DFT results

Q: What does r2SCAN give for a neutral indium vacancy defect (next to 1 P and 3 Sb) in ordered InP₀.₅Sb₀.₅ in Ima2 (supercell of 32 atoms)?
A: The calculated gap between filled and empty levels is 0.000 eV.

Task: estimate the PBEsol result for In4HgSe3 in Pmn21.
Answer: elastic Debye temperature 104.4 K

Task: estimate the sX-LDA result for the (11-20) surface of CsBiSTe in R3m (8.7 Å film) (remark: doubtful: it includes the strain energy of another functional's geometry).
Answer: surface energy 0.3 J/m2

Task: estimate the PBEsol result for a neutral titanium vacancy defect (6-fold site) in Ti₇Co₆ in R3̄m (52-atom supercell, Co-rich conditions).
Answer: defect formation energy 1.7 eV

Q: What does AM05 give for Zr₂Ti₂CrN₅ in I4mm (remark: not the ground state)?
A: The density of states within about 0.2 eV of the Fermi level is 0.376 states/eV per atom, the spin polarisation near the Fermi level is -3.29 % and the largest spin moment on one atom is 2.474 μB.

Q: What does PBEsol give for Ba₂Cu₃BiO₆(101) surface in P4/mmm (7.3-Å-thick slab)?
A: The surface energy is 0.7 J/m2.

Task: estimate the HSE06 result for strontium replacing barium in BaCu₂S₂ in I4/mmm (1-in-5 replacement).
Answer: calculated gap between filled and empty levels 1.610 eV

Q: What does HSE06 give for V₄AuC₂S(112̄0) surface in P6̄m2 (6.0-Å-thick slab)?
A: The calculated band gap is 0.0 eV.

Task: estimate the HSE06 result for HfTi₄C₂N₃(110) surface in I4mm (4.3-Å-thick slab) (remark: doubtful: it includes the strain energy of another functional's geometry).
Answer: surface energy 1.7 J/m2

Q: What does r²SCAN+rVV10 give for Cr substituting for Ge in Y5Ge3 in P63/mcm (1 in 12) (remark: doubtful)?
A: The net spin moment of the cell is 3.715 μB.

Task: estimate the HSE06 result for KSnH(010) surface in P2₁/m (11.4-Å-thick slab).
Answer: calculated band gap 0.6 eV

Task: estimate the r2SCAN result for the (110) surface of Co2NiAg in P4mm (3.7 Å film).
Answer: density of states within about 0.2 eV of the Fermi level 0.939 states/eV per atom, spin polarisation near the Fermi level -69.82 % and largest spin moment on one atom 2.042 μB